Computed values

compound; space group; functional; density of states effective mass for electrons [m_0]; effective density of states at the conduction band edge at room temperature [cm⁻³]; CB1–CB2 separation [eV]; effective mass of holes [m_0]; density of states effective mass of holes [m_0]; VB effective density of states at room temperature [cm⁻³]
ErMoO4Br; P-1; r²SCAN; 1.9; 6.4e+19; 0.12; 1.2; 5.8; 3.5e+20